When a surface Ru atom (bonded to 6 Al and 4 Ru, and to Cl of the adsorbate; 0.1 Å above the adsorbate-free surface's top heavy atom; one of 2 alike) beside intact adsorbed BCl3 on clean RuAl(110) surface (areal coverage of 1.00 per square nanometer) is calculated with PBEsol ΔSCF on r2SCAN+rVV10 geometries (remark: its lab check passed, but had no case like this; at best metastable, as a reacted form is lower), the binding energy offset of the ruthenium 3d5/2 photoemission peak from the substrate's own peak is 0.03 eV.